| formula | symmetry | case | theory | defect formation enthalpy ΔHf [eV] |
|---|---|---|---|---|
| tetragonal Hf4MgN5 | I4/m | neutral missing Hf atom, 30-atom cell, from the pure elements | r²SCAN | 2.5 |